Computed values

Formula  Space group  System  Functional  Remark  Result
β-Ga2O3  C2/m  Pt on Ga's site, in its lowest form at each charge  DD-r2SCAN  not checked against measurements  trace of the relaxation volume tensor for q = -1, E_F at the VBM 9.3 Å^3; relaxation volume at charge -1, Fermi level at the bottom of the conduction band 2.1 Å^3; dE_f/dε_∥ ((001) biaxial strain, tension positive, charge state -1, E_F = E_VBM) -188 meV/%; linear coefficient of E_f(ε) for uniaxial stress in the [100] direction, ε > 0 in tension, charge state -1, ε_F at the VBM 5 meV/%
amorphous InGaZnO_x (In/Ga/Zn molar ratio 3/1/1)  -  melt-quench model no. 2, without defects  r2SCAN ΔSCF  such values missed their lab check; a learned potential made the glass  change in mean BE(O 1s) − mean BE(In 3d) vs. crystalline In2O3 -0.08 eV; shift in the mean binding-energy separation (O 1s minus Ga 2p) with respect to crystalline β-Ga2O3 -0.43 eV; change in mean BE(O 1s) − mean BE(Zn 2p) vs. crystalline ZnO -0.51 eV
the L12 Al3Sc(111) / 8.1 S atoms per nm² / L12 Al3Sc(111) junction  -  listed from the bottom up, close-packed rows parallel, the two leads aligned  GGA-PBEsol  the same calculation in r2SCAN missed its lab check; an idealized interface  W_sep,min 0.66 J/m2
gas-phase ion-pair formation e⁻ + TaEt → Ta⁺ + C2H5⁻ + e⁻  -  -  CCSD(T)//ωB97X-D3(BJ)  not checked against measurements; an atom's spin-orbit lowering may be too small  thermochemical threshold E_th(0 K) 10.14 eV
free-standing α-PbO2-type (Pbcn) TiO2(001) slab with 6 cation layers  -  Miller indices referred to a 4.5 × 5.5 × 4.9 Å cell, clean surface  PBEsol on r2SCAN+rVV10 geometries  not checked against measurements  specific surface energy (mean of both faces) 1.20 J/m2; abs. face-to-face vacuum-level offset 0.00 eV
reaction Ti(C6H6)2(g) + 3 SiH3Cl(g) → TiSi2(s) + 2 C6H6(g) + SiHCl3(g) + 4 H2(g)  -  -  ωB97M(2) with measured sublimation enthalpies and rev-vdW-DF2's formation energy of the solid  the same calculation in ωB97M-V missed its lab check  ΔH(298 K) of reaction -2.24 eV
the gas-phase dissociation MoF2Cl3⁻ → MoF2Cl2 + Cl⁻  -  -  ωB97M-V//ωB97X-D3(BJ)  not checked against measurements  reaction energy for dissociation at 0 K 2.70 eV
amorphous Si3N4 film surface with NH2 and NH site densities of 4.3 and 4.3 nm⁻², respectively  -  reaction [C3H4F3S]* + MoCl5 → Cl* + [C3H4F3S]MoCl4 at a full inhibitor layer of CF3C2H4SH (bound by CF3C2H4SH + NH2* → C3H4SF3* + NH3; 3.4 per nm²), 10 Pa gas pressure, 1.16 nm² cell  transition-state theory on r2SCAN+rVV10  not checked against measurements; an unconfirmed saddle; its edge-sharing tetrahedra may be unusually reactive; one patch of a glass that a learned potential made; the slab has a lower form; with estimated vibrations  k_B T² d ln k/dT for the reaction from the adsorbed state at 400 °C 1.31 eV; log10 of the frequency factor for reaction of the adsorbed molecule in s⁻¹ at 400 °C 10.7; log10(k/s⁻¹) from the adsorbed state at 400 °C 0.9; log k_b (base 10, backward reaction, s⁻¹) at 400 °C -1.2; log10 of the reaction probability at 400 °C -11.8
the gas-phase reaction S(OMe)2 → S(OMe) + OMe  -  -  a collision-limit estimate on r2SCAN-D4//PBE0-D3(BJ)  not checked against measurements  log10 k_∞ (s⁻¹), upper bound, 200 °C -7.9; log10 k_∞ (s⁻¹), upper bound, 300 °C -3.2; log10 k_∞ (s⁻¹), upper bound, 400 °C 0.1
aqueous conversion of [Ti(SO4)2(H2O)4] (pentagonal bipyramidal, singlet, ligand bound by 3 sulfuryl O) to [Ti(HSO4)2(OH)2(H2O)2] (octahedral, singlet, ligand bound by 2 sulfuryl O, protonated at sulfuryl O ×2)  -  balanced by liquid water; ligand, in any protonation state: sulfate  LC-ωPBE-D3(BJ)/SMD//B3LYP-D4 with no outer waters  not checked against measurements  ΔG⦵ at 25 °C -6.7 kJ mol⁻¹
gaseous butylphosphonic acid (BuPO3H2)  -  P atom (bonded to 3 O and C), isolated molecule  HSE06 ΔSCF on r2SCAN+rVV10 geometries  -  P 2p3/2 binding energy (referenced to the vacuum level, calibrated to one measured line) 139.37 eV; ΔE_B(P 2p3/2) relative to P bound to 3 H in PH3(g) 2.33 eV
t-phase ZrO2 (space group P42/nmc) with 3.12 cation% Ti  -  zero external stress, random alloy modelled by one Zr31TiO64 SQS  GGA-PBEsol  not checked against measurements  smallest pseudocubic lattice constant 5.064 Å; median of the three pseudocubic lattice parameters 5.064 Å; longest edge of the pseudocubic cell 5.176 Å
non-crystalline In-Zn oxide of metal composition In:Zn = 1:5  -  Zn atom (neighbours O at 1.93, 1.96 and 2.00 Å; H at 1.72 Å; nearest metal Zn at 2.65 Å; 1.72 Å from the defect) at interstitial H (charge -1; as H on metal; nearest metals Zn at 1.7 Å, Zn at 1.9 Å, Zn at 2.3 Å, Zn at 2.6 Å and Zn at 3.1 Å)  r²SCAN  such values missed their lab check; a learned potential made the glass; usually not the lowest form at this charge; the sign means little, as η is near 1  ⁶⁷Zn NQCC (C_Q) -15.1 MHz; quadrupole asymmetry parameter η 0.91
Mo adatom on Rh(111)  -  prior to any reaction with the substrate  r2SCAN+rVV10  this method missed its lab check; the slab's magnetism may be an artefact  E_bind vs. free atom (> 0 if bound) 4.52 eV
V_O in amorphous In-Ga-Zn-O (In:Ga:Zn = 2:1:2 at. ratio)  -  realization no. 1 of the 161-atom cell  DD-PBE0  a learned potential made the glass; not checked against measurements; corrected for the glass's own relaxation  long-range E_m from the lowest-energy site in the +2 charge state 1.32 eV
gaseous MgCp2(thf)  -  thf: tetrahydrofuran  PBE0-D3(BJ)  -  μ 5.86 D; orbital energy of the HOMO -5.53 eV; theoretical H-L gap 5.02 eV; zero-point correction 750.2 kJ mol⁻¹; S°_298 536 J/(mol K); ω of the strongest IR band (harmonic) 781 cm⁻¹